DFT results

1. Ag2SiSe3 [Cm]: DFT-r2SCAN a-axis lattice constant 7.411 Å, b lattice parameter 12.08 Å, length of lattice vector c 3.882 Å, mass density 5.395 g cm⁻³, mean nearest-neighbor separation 2.399 Å, average distance between Se and its 4 nearest neighbours 2.543 Å
2. chalcopyrite AgInS2 [I-42d], Al substituting for In, 1 in 8: DFT-r2SCAN a-axis lattice constant 5.877 Å, length of lattice vector c 11.19 Å, ⟨dNN⟩ (dopant site, 4-fold coordination) 2.273 Å, ΔV_atom/V_atom -1.841 %
3. VSe5, 2D slab: DFT-r2SCAN a-axis lattice constant 3.585 Å, b lattice parameter 12.05 Å, distance between the outermost atomic planes 4.842 Å
4. TaW2Mo, (010)-cut slab, ~11 Å thick, indexed on the ordered crystal's axes: DFT-PBEsol a-axis lattice constant 3.173 Å, b lattice parameter 8.972 Å, mean nearest-neighbor separation 2.704 Å, distance between the outermost atomic planes 9.019 Å
5. PtAuCu6 [P4/mmm], Ni atom occupying a Pt lattice site, 1 out of 4: DFT-r2SCAN a-axis lattice constant 3.693 Å, length of lattice vector c 7.385 Å, ⟨dNN⟩ (dopant site, 12-fold coordination) 2.547 Å, ΔV_atom/V_atom -1.207 %
6. BaScIrO6 [P312]: DFT-r2SCAN a-axis lattice constant 5.341 Å, length of lattice vector c 5.679 Å
7. CaMg8Pd4 [C2/m]: DFT-PBEsol a-axis lattice constant 10.91 Å, b lattice parameter 9.343 Å, length of lattice vector c 5.631 Å
8. PtCoO2 [R-3m], Pb atom occupying a Co lattice site, 1 out of 7: DFT-r2SCAN a-axis lattice constant 2.897 Å, length of lattice vector c 17.96 Å, ⟨dNN⟩ (dopant site, 6-fold coordination) 2.147 Å, ΔV_atom/V_atom 6.363 %
9. 1T-hafnium ditelluride [P-3m1], Fe atom occupying a Hf lattice site, 1 out of 9: r2SCAN+rVV10 a-axis lattice constant 3.959 Å, length of lattice vector c 6.724 Å, ⟨dNN⟩ (dopant site, 6-fold coordination) 2.810 Å, ΔV_atom/V_atom -1.306 %
10. C54 TiSi2 [Fddd], Cd substituting for Si, 25% Cd: DFT-r2SCAN a-axis lattice constant 4.982 Å, b lattice parameter 8.478 Å, length of lattice vector c 8.898 Å, ⟨dNN⟩ (dopant site, 10-fold coordination) 2.776 Å, ΔV_atom/V_atom 12.14 %
11. chalcopyrite CuGaTe2 [I-42d], Cr substituting for Cu, 1 in 10: DFT-r2SCAN a-axis lattice constant 6.057 Å, length of lattice vector c 12.05 Å, ⟨dNN⟩ (dopant site, 4-fold coordination) 2.708 Å, ΔV_atom/V_atom 1.154 %
12. Pb2TiNbO6 [Fm-3m], Bi atom occupying a Pb lattice site, 1 out of 8: DFT-r2SCAN a-axis lattice constant 7.997 Å, ⟨dNN⟩ (dopant site, 12-fold coordination) 2.789 Å, ΔV_atom/V_atom 0.029 %
13. FeAlGe [P42/mmc]: DFT-r2SCAN a-axis lattice constant 4.018 Å, length of lattice vector c 5.357 Å
14. Nb4InC2P [P-6m2]: DFT-r2SCAN a-axis lattice constant 3.249 Å, length of lattice vector c 12.95 Å, mass density 7.594 g cm⁻³, mean nearest-neighbor separation 2.350 Å, minimum interatomic distance 2.178 Å
15. ScIn2CrO6 [R3], Mn substituting for Cr, 1 in 4: DFT-r2SCAN a-axis lattice constant 5.337 Å, length of lattice vector c 14.19 Å, ⟨dNN⟩ (dopant site, 6-fold coordination) 2.037 Å, ΔV_atom/V_atom 0.309 %
16. MoCo [Pmma]: DFT-r2SCAN a-axis lattice constant 4.237 Å, b lattice parameter 2.619 Å, length of lattice vector c 4.565 Å, mass density 10.15 g cm⁻³, mean nearest-neighbor separation 2.572 Å, average distance between Co and its 12 nearest neighbours 2.611 Å
17. SrCO3 [Ama2], Si substituting for C, 1 in 6: DFT-r2SCAN a-axis lattice constant 9.082 Å, b lattice parameter 6.712 Å, length of lattice vector c 4.603 Å, ⟨dNN⟩ (dopant site, 3-fold coordination) 1.598 Å, ΔV_atom/V_atom -0.174 %
18. HfSTe [P3m1]: r2SCAN+D3(BJ) a-axis lattice constant 3.798 Å, length of lattice vector c 31.85 Å, mass density 7.056 g cm⁻³, mean nearest-neighbor separation 2.655 Å, average spacing between adjacent layers 6.370 Å
19. ThMn12 [I4/mmm]: DFT-PBEsol a-axis lattice constant 8.301 Å, length of lattice vector c 4.515 Å
20. Sc2RuZn2 [I4/mmm]: DFT-r2SCAN a-axis lattice constant 3.235 Å, length of lattice vector c 16.18 Å
21. baddeleyite-type TiO2 [P21/c], As substituting for Ti, 25% As: DFT-PBEsol a-axis lattice constant 4.829 Å, b lattice parameter 4.798 Å, length of lattice vector c 5.081 Å, ⟨dNN⟩ (dopant site, 7-fold coordination) 2.051 Å, ΔV_atom/V_atom 1.780 %
22. PtCu3 [Pm-3m], Na substituting for Pt, 1 in 8: DFT-r2SCAN a-axis lattice constant 3.697 Å, ⟨dNN⟩ (dopant site, 12-fold coordination) 2.650 Å, ΔV_atom/V_atom 0.837 %
23. ScInGaN3 [Cc], Cd atom occupying a Sc lattice site, 1 out of 6: DFT-r2SCAN a-axis lattice constant 10.30 Å, b lattice parameter 5.959 Å, length of lattice vector c 5.376 Å, ⟨dNN⟩ (dopant site, 4-fold coordination) 2.244 Å, ΔV_atom/V_atom 0.779 %
24. B1 yttrium mononitride, Au atom occupying an Y lattice site, 1 out of 16: DFT-PBEsol a-axis lattice constant 4.841 Å, ⟨dNN⟩ (dopant site, 6-fold coordination) 2.522 Å, ΔV_atom/V_atom -0.956 %